Computed values

Task: estimate the HSE06 result for C at an interstitial site near the interface of nitrided SiO2 on 4H-SiC(11-20) (0.9 Å into the 4H-SiC from interface 2, bonded to 1 O at charge +2, bonded to 1 N + 3 Si at charge -2) (remark: one site in one model; this method missed its lab check).
Answer: spacing of the (q/q−1) and (q+1/q) charge transition levels, U_eff = ε(q/q−1) − ε(q+1/q), at q = 0 1.82 eV